Compound, Case, Method, Bond order (Wiberg) of the Si–N linkage to the departing fragment, Intrinsic atomic orbital partial charge on the central silicon atom [e], Charge of the departing N atom in the intrinsic atomic orbital basis [e]
TS3 (aq.) of F⁻ etching of the Si-N bond in cluster SiF3-NHSiH3 modelling Si3N4, "4 further explicit waters, etchant at 1 mol/L, associative path; at this point: 2 H transfers", ωB97M-V/SMD//B3LYP-D4, 0.52, 1.95, -1.07
TS3 (aq.) of F⁻ etching of the Si-N bond in cluster SiF3-NHSiF3 modelling Si3N4, "3 further explicit waters, etchant at 1 mol/L, associative path; at this point: 3 H transfers", ωB97M-V/SMD//B3LYP-D4, 0.48, 1.94, -1.18